Computed values

With DFT (r2SCAN), we obtain for Ar4K2Te (P-6m2) a total magnetic moment per atom of 0.00 μB/atom.
With DFT (r2SCAN), we obtain for NiTe2 (Pa-3) a total magnetic moment per atom of 0.00 μB/atom.
With hybrid DFT (HSE06), we obtain for Cs2PbSnI6 (P312) a total magnetic moment per atom of 0.00 μB/atom.
With r2SCAN+rVV10, we obtain for lithium carbodiimide (Li2CN2) (I4/mmm) a total magnetic moment per atom of 0.00 μB/atom.
With r2SCAN+rVV10, we obtain for Hf3SbN (Cmcm) a total magnetic moment per atom of 0.00 μB/atom.
With r2SCAN+rVV10, we obtain for thallium indium selenide (TlInSe2) (P63/mmc) a total magnetic moment per atom of 0.00 μB/atom.
Calculations on MoOF2 (P2/m) with r2SCAN+U yield a total magnetic moment per atom of 0.00 μB/atom.
With DFT (r2SCAN), we obtain for ScIn4 (Cmmm) a total magnetic moment per atom of 0.00 μB/atom.